DFT results

We ran HSE06-D3//r2SCAN+rVV10 on adsorption system of H2 on hydroxylated TiO2(001) (anatase), 4.7 terminal OH nm^-2 (molecularly adsorbed at 0.78 per nm²) (remark: not checked against measurements; the real surface's reconstruction is left out) and found that its binding energy to the surface (negative if bound) is -0.11 eV.
When SiMe3(NHSiMe3) adsorbed on Ru(0001), with a quarter layer of O in hcp hollows (2×2) (coverage 0.99 per nm², intact) is calculated with r2SCAN+rVV10 (remark: not checked against measurements), the binding energy to the surface (negative if bound) is -1.40 eV.
We ran r2SCAN+rVV10 on SiMe4 adsorbed on hydroxylated monoclinic ZrO2(-111), with 4.5 bridging OH per nm² (coverage 0.75 per nm², intact) (remark: not checked against measurements) and found that its binding energy to the surface (negative if bound) is -0.60 eV.
We ran HSE06-D3//r2SCAN+rVV10 on SiMe3(NHSiMe3) adsorbed on α-cristobalite SiO2(101) with 2.4 OSiMe3 and 2.4 OH per nm² (molecularly adsorbed at 0.61 per nm²) (remark: not checked against measurements; one of several forms of this termination) and found that its binding energy to the surface (negative if bound) is -0.60 eV.
When NH3 on Si(111) whose top Si atoms each carry one CH3 (molecularly adsorbed at 0.87 per nm²) is calculated with RPA+rSE@PBEsol//r2SCAN+rVV10 (remark: not checked against measurements), the binding energy to the surface (negative if bound) is -0.12 eV.
When Hf(OtBu)4 adsorbed on amorphous Al2O3 with 7.2 OH per nm² (coverage 0.45 per nm², intact) is calculated with ωB97M-V//r2SCAN+rVV10 (remark: not checked against measurements; partly dissociated, with a bond stretched by over 18%; one small patch, and a learned potential made the glass; the surface is metastable, as it has a lower form; a bond of the surface opens), the binding energy to the surface (negative if bound) is -2.38 eV.
When the Si2H6 adsorbate on the Si termination of CoSi2(111) with an existing PF3 adlayer (1.8 PF3 nm⁻²) (in-plane cell area 1.12 nm²) is calculated with RPBE//rev-vdW-DF2 (remark: the same calculation in rev-vdW-DF2 missed its lab check on clean surfaces), the ΔE_ads (negative for stable adsorption) is 0.19 eV and the adsorption energy relative to that on the clean surface (positive = destabilized) is 0.00 eV.
When N on Cl-saturated Ge(100)-2×1 (one Cl per dimer atom) (adsorbate loading of 0.78 per nm²) is calculated with HSE06-D3//r2SCAN+rVV10 (remark: not checked against measurements; distant slab atoms move, so it may depend on the cell's size; a bond of the surface opens), the binding energy to the surface (negative if bound) is -3.31 eV and the energy of adsorption from half an isolated N2 molecule is 1.59 eV.
When PCl3 adsorbed on the (0001) face of β-Si3N4 carrying 6.0 × 10¹⁴ cm⁻² NH2 and 6.0 × 10¹⁴ cm⁻² NH (molecularly adsorbed at 0.67 per nm²) is calculated with rev-vdW-DF2//r2SCAN+rVV10 (remark: not checked against measurements), the binding energy to the surface (negative if bound) is -0.72 eV.
We ran rev-vdW-DF2 on MeOH adsorbed on bare Mo(110) (coverage 0.89 per nm², intact) (remark: the same calculation in r2SCAN+rVV10 missed its lab check; at best metastable, as a reacted form is lower in r2SCAN+rVV10) and found that its binding energy to the surface (negative if bound) is -0.84 eV.
We ran RPBE//rev-vdW-DF2 on SiCl3OC(CH3)(CHC(CH3)(O)) adsorbed on Ru/Si-terminated CsCl-type RuSi(110) (remark: the same calculation in rev-vdW-DF2 missed its lab check; a lower, chelated state may have been missed) and found that its ΔE_ads (negative for stable adsorption) is 0.77 eV and its formation energy referenced to gas-phase CH4, H2O, SiH4, HCl and H2 is 4.81 eV.
When AlMe2Cl adsorbed on bare monoclinic HfO2(001) (molecularly adsorbed at 0.95 per nm²) is calculated with r2SCAN+rVV10 (remark: not checked against measurements; counts from the monomer, though the vapour can be largely dimers; the surface is metastable, as it has a lower form; a bond of the surface opens), the binding energy to the surface (negative if bound) is -3.39 eV.